BEEF-vdW on rescaled rev-vdW-DF2 geometries predicts that one In atom replacing an N atom in the topmost plane of the TiN(100) surface (In moves off-site on relaxation) (remark: the same calculation in rev-vdW-DF2 missed its lab check on pure metals; run without spin, though it may be magnetic; reference state: run without spin, though it may be magnetic) has a solute segregation energy (zero at the corresponding site 4.3 Å deep, negative where this site is more stable) of -8.31 eV. PBEsol on r2SCAN geometries gives Al on C's site at the coherent twin boundary on (111) in C (Fd-3m) (charge 0, with its carrier, as in a heavily doped crystal) (remark: not checked against measurements) an E_seg at the site nearest the fault plane, negative for binding of -0.287 eV and a minimum segregation energy among sites near the fault, negative if attractive of -0.343 eV. RPBE on r2SCAN geometries gives Pt solute atom at an Ru lattice site, coherent TB on (10-11), in Ru (P63/mmc) (remark: not checked against measurements; the reference site may not be converged) a segregation energy E_seg at the fault-plane site with the smaller atomic volume, negative if segregation is favourable of -0.014 eV and a minimum segregation energy among sites near the fault, negative if attractive of -0.050 eV. PBEsol on r2SCAN geometries predicts that yttrium on the platinum sublattice at the γ_us configuration for (111) slip by 1/6[11-2] in Pt (Fm-3m) (remark: not checked against measurements) has an E_seg at the site nearest the fault plane, negative for binding of -0.254 eV. DFT (r2SCAN) gives Sb substituting for S at an intrinsic stacking fault (ISF) on (111) in ZnS (F-43m) (charge state -1) (remark: not checked against measurements) a dopant segregation energy at the site closest to the fault plane, taken from the side of the polar fault with the lower dopant energy, negative values meaning segregation is favored of 0.016 eV and a dopant segregation energy at the most favorable site near the fault, taken from the side of the polar fault with the lower dopant energy, negative values meaning segregation is favored of 0.006 eV. PBEsol on rescaled r2SCAN geometries (VASP) gives interstitial Li at the stacking fault (4,1) on (0001) in SiC (P63mc) (4H polytype, Zhdanov numbers counted towards the Si face, charge +1) (remark: not checked against measurements; uncertain by about 0.005 eV from the potential step across the fault) an E_seg to the most favorable site near the polar fault's center, referenced to the side where the guest is lower in energy (negative = binding) of 0.009 eV. RPBE on rescaled rev-vdW-DF2 geometries predicts that substitutional B on one Al site 2.9 Å below the Al-terminated NiAl(100) surface (remark: the same calculation in rev-vdW-DF2 missed its lab check on pure metals) has a solute segregation energy (zero at the corresponding site 5.7 Å deep, negative where this site is more stable) of -0.21 eV.